Calculated properties

The reaction C2H4(g) → C2H4* (addition to dangling bonds; one C atom bonds to each site) at the two atoms of one dimer (bare Ge and bare Ge) on clean Ge(001)-2×1 (2.56 nm² cell) was studied in r2SCAN+rVV10, where its bond length d_C–Ge in the reaction product (shorter of two new bonds) equals 2.02 angstrom and its length of the longer of the two newly formed C–Ge bonds in the product equals 2.03 angstrom.